Simulation summary

At the r2SCAN level, Mg2NBr in R-3m shows a K_0 of 83 GPa. At the r²SCAN+U level, Li10Fe6V(PO4)8 in P1 shows a K_0 of 90 GPa. According to r2SCAN, LiBeTiF7 in R3 has a K_0 of 14 GPa. According to r2SCAN, NbNiB in Pnma has a K_0 of 271 GPa. At the r2SCAN level, ordered Mg0.125Zn0.875Co2S4 in P-43m shows a K_0 of 115 GPa. According to r²SCAN+U, Ta2W2O9 (tantalum tungsten oxide) in C2/m has a K_0 of 202 GPa. At the r2SCAN level, AgGa3As2Se2 in P-4m2 shows a K_0 of 64 GPa. At the r2SCAN level, CuBe2P2N5 in C2 shows a K_0 of 216 GPa.